Ag2MnSn in #225 by PBE → heat of formation 0.15 eV per atom
Mg3WS6 in #225 by PET-MAD-S 1.6 (machine-learned potential) → heat of formation -0.51 eV per atom
cubic perovskite BiAlO3 by TPSS (remark: doubtful: it includes the strain energy of another functional's geometry) → heat of formation -2.16 eV per atom
Sn2Ge3Te5 in C2/m by PBE → heat of formation -0.16 eV per atom
ordered Sc0.5In0.5N in #166 by LDA (remark: doubtful: it includes the strain energy of another functional's geometry) → heat of formation -1.35 eV per atom
TaSbO5 in #63 by PBE → heat of formation -1.99 eV per atom
GdNiSi in P21/c by PBE+U → heat of formation -0.75 eV per atom
ordered Sn0.125Ge0.125Si0.75 in #6 by PBE (remark: doubtful: it includes the strain energy of another functional's geometry) → heat of formation 0.09 eV per atom
MoReSn2Se8 in #156 by LDA (remark: doubtful: it includes the strain energy of another functional's geometry) → heat of formation -0.17 eV per atom
ordered Mg0.5Cd0.5S0.5Se0.5 in #160 by PET-MAD-S 1.6+D3(BJ) (machine-learned potential) → heat of formation -1.18 eV per atom
cubic InAs in #216 by PBEsol → heat of formation -0.20 eV per atom [measured: formation enthalpy -0.304 eV/atom (298 K)]
In3P2N in #36 by PBE (remark: doubtful: it includes the strain energy of another functional's geometry) → heat of formation -0.10 eV per atom